DFT results

When a sheet of NbNI is calculated with PW91, the calculated band gap is 0.00 eV.

When SnSiC2 (P-4m2) is calculated with GGA-PBEsol (remark: without LO-TO splitting), the highest Γ-point phonon frequency is 706 cm-1.

We ran mBJ on monoclinic LuAlTa2O8 (P2) and found that its hole effective mass mh* harmonically averaged over directions is 2.342 m_e.

When orthorhombic Ge3Si3N8 (Imm2) ([001], [010] shear strain component = +1.5%) is calculated with PBE+D3, the hole effective mass mh* harmonically averaged over directions is 0.784 m_e.

We ran r²SCAN on trigonal GaAlInP3 (P3m1) and found that its calculated band gap is 1.51 eV.

When monoclinic Sn4S2SeTe (Pm) (-1% (001) biaxial strain) is calculated with rev-vdW-DF2, the strain energy is 1.477 meV atom⁻¹ and the mean in-plane stress σ∥ (positive = tensile) is -0.833 GPa.

When hexagonal Cr3Fe3Sn2 (P-6m2) is calculated with vdW-DF-C09, the average DOS within approximately ±0.2 eV of the Fermi level is 0.742 states/eV per atom, the spin polarisation near the Fermi level is 16.06 % and the maximum local spin moment is 2.154 Bohr magnetons.

We ran PBE+D3(BJ) on monoclinic BiTaSe4 (Cm) (+2% (100) biaxial strain) and found that its average DOS within approximately ±0.2 eV of the Fermi level is 0.339 states/eV per atom, its strain energy is 6.731 meV atom⁻¹ and its mean in-plane stress σ∥ (positive = tensile) is 2.213 GPa.